{"compound": "V7Al intermetallic", "space_group": "R-3m", "method": "r²SCAN", "Bader volume averaged over V sites [Å3]": 13.4, "Bader volume averaged over Al sites [Å3]": 15.3}
{"compound": "C14H13N2O6V", "space_group": "P-1", "method": "r2SCAN+rVV10", "Bader volume averaged over N sites [Å3]": 12.7, "Bader volume averaged over H sites [Å3]": 6.4, "Bader volume averaged over V sites [Å3]": 6.9, "Bader volume averaged over C sites [Å3]": 9.5, "Bader volume averaged over O sites [Å3]": 14.7}
{"compound": "Ga2S2Te", "space_group": "Cc", "method": "r2SCAN+rVV10", "Bader volume averaged over Ga sites [Å3]": 14.4, "Bader volume averaged over Te sites [Å3]": 37.8, "Bader volume averaged over S sites [Å3]": 30.1}
{"compound": "I2Pb2Te", "space_group": "P-3m1", "method": "r2SCAN+rVV10", "Bader volume averaged over Pb sites [Å3]": 27.2, "Bader volume averaged over Te sites [Å3]": 41.4, "Bader volume averaged over I sites [Å3]": 49.6}